First-principles data

Ru<sub>2</sub>Ni<sub>3</sub>CuAl<sub>6</sub> intermetallic (P4mm, No. 99), neutral Cu antisite on the Al site (site 1 of 6), 48-atom cell, chemical potentials of the pure elements
functional: PET-MAD-S 1.6 (machine-learned potential)
defect formation energy: 2.66 eV

Mg2Zn3SSe4 (R3m)
functional: DFT-PBEsol
bulk elastic modulus: 59 GPa

SnGe3 (Cmcm), (001) surface, 4.2 Å film, hydrogen-capped
functional: DFT-HSE06
remark: doubtful: it includes the strain energy of another functional's geometry
surface formation energy with respect to the bulk and H<sub>2</sub> molecules: 0.304 J/m^2

Ruddlesden–Popper Ti<sub>2</sub>Sr<sub>3</sub>O<sub>7</sub>, W-on-Ti substitution, substitution level 1/4
functional: DFT-HSE06
remark: doubtful: the moment doesn't fit the electron count, so bands are partly filled on this k-mesh
theoretical largest gap near E<sub>F</sub>: 2.625 eV
theoretical HOMO-LUMO gap: 0.000 eV
net spin magnetic moment per cell: 1.497 μ_B
largest atomic spin magnetic moment: 0.683 μ_B
expt.: undoped Ti2Sr3O7 (layered perovskite, I4/mmm): band gap 3.2 eV

MgPdGa intermetallic (I4mm, No. 107), (100) slab, 8.1 Å thick
functional: WC
D(E) averaged from about 0.2 eV below to about 0.2 eV above E<sub>F</sub>: 0.336 states/eV per atom

Ba<sub>2</sub>IrO<sub>4</sub> (barium iridium oxide) (I4/mmm, No. 139), Te-on-Ir substitution, substitution level 1/5
functional: DFT-r2SCAN
D(E) averaged from about 0.4 eV below to about 0.4 eV above E<sub>F</sub>: 0.383 states/eV per atom

SnPb<sub>4</sub>SeTe<sub>4</sub> (110) surface (I4mm, No. 107), 9.5 Å thick
functional: PET-OMat-S (machine-learned potential)
surface energy: 0.16 J/m^2

Pt<sub>2</sub>Si<sub>3</sub> (platinum silicide) (P6<sub>3</sub>/mmc, No. 194), (10-10) slab, 10.1 Å thick
functional: DFT-PBEsol
surface energy: 1.97 J/m^2

TlKS (Pnma)
functional: SCAN
absorption edge at α = 10 μm⁻¹: 2.621 eV
reflectance R at λ = 589 nm: 23.60 %
index of refraction at 589 nm: 2.884
Im(ñ) at 589 nm: 0.122
index of refraction at 193 nm: 0.848
Im(ñ) at 193 nm: 1.218

AuI (gold iodide) (Fddd, No. 70), Ni-on-Au substitution, substitution level 1/16
functional: rVV10
net spin magnetic moment per cell: 1 μ_B
largest atomic spin magnetic moment: 0.753 μ_B

Zr<sub>3</sub>Cr<sub>2</sub>N<sub>5</sub> (zirconium chromium nitride) (C2/m, No. 12), (100) slab, 8.8 Å thick
functional: PET-OMat-S (machine-learned potential)
surface energy: 1.81 J/m^2

CoSrSeO<sub>6</sub> (11-20) surface (P312, No. 149), 4.9 Å thick
functional: r2SCAN+rVV10
remark: doubtful: it includes the strain energy of another functional's geometry
surface energy: 0.78 J/m^2

Ti<sub>5</sub>Ru<sub>6</sub>Al intermetallic (Immm, No. 71), (001) slab, 19.3 Å thick
functional: HSE12s
D(E) averaged from about 0.2 eV below to about 0.2 eV above E<sub>F</sub>: 0.280 states/eV per atom

AgBGeO<sub>4</sub> (I-4, No. 82), Si-on-B substitution, substitution level 1/4
functional: DFT-r2SCAN
theoretical largest gap near E<sub>F</sub>: 1.992 eV
theoretical HOMO-LUMO gap: 0.000 eV

Au<sub>2</sub>In<sub>2</sub>Bi intermetallic (Cmc2<sub>1</sub>, No. 36), (100) slab, 6.4 Å thick
functional: HISS
remark: doubtful: it includes the strain energy of another functional's geometry
surface energy: 0.54 J/m^2

Ta4Ir (I4/m), (100) surface, 3.6 Å film
functional: DFT-PBEsol
remark: doubtful
D(E) averaged from about 0.2 eV below to about 0.2 eV above E<sub>F</sub>: 0.938 states/eV per atom

PdAg<sub>5</sub> intermetallic (Cmmm, No. 65)
functional: DFT-r2SCAN
lattice parameter a: 4.129 Å
b: 11.94 Å
lattice parameter c: 4.094 Å

Cs<sub>2</sub>GeI<sub>4</sub> (I4/mmm, No. 139)
functional: DFT-PBEsol
theoretical largest gap near E<sub>F</sub>: 0.891 eV
theoretical HOMO-LUMO gap: 0.891 eV

W<sub>2</sub>Si<sub>3</sub>Ge (010) surface (Amm2, No. 38), 6.9 Å thick
functional: optB88-vdW
work function φ: 4.54 eV

TiMo<sub>2</sub>NbC<sub>4</sub> (titanium molybdenum niobium carbide) (C2/m, No. 12)
functional: DFT-HSE06
D(E) averaged from about 0.2 eV below to about 0.2 eV above E<sub>F</sub>: 0.196 states/eV per atom

21R-SiC, Mn-on-Si substitution (site 1 of 7), 3.57% Mn-doped
functional: r2SCAN+rVV10
net spin magnetic moment per cell: 3 μ_B
largest atomic spin magnetic moment: 2.824 μ_B

SrMg<sub>7</sub>Al<sub>5</sub> intermetallic (Cm, No. 8), neutral He interstitial, supercell of 26 atoms
functional: r2SCAN+SOC
D(E) averaged from about 0.4 eV below to about 0.4 eV above E<sub>F</sub>: 0.361 states/eV per atom

H3GaNF3 (C2)
functional: DFT-r2SCAN
lattice parameter a: 5.443 Å
b: 9.701 Å
lattice parameter c: 5.444 Å

NaBa<sub>3</sub>RuO<sub>6</sub> (sodium barium ruthenium oxide) (R-3c, No. 167), Co-on-Ru substitution, substitution level 1/4
functional: r2SCAN+rVV10
remark: not the ground state
theoretical HOMO-LUMO gap: 0.273 eV